MnRu₂ (space group #63) | linear response in PBEsol | electron-phonon coupling strength 0.51
calcium nickel nitride (space group #131) | linear response in PBEsol | electron-phonon coupling strength 0.07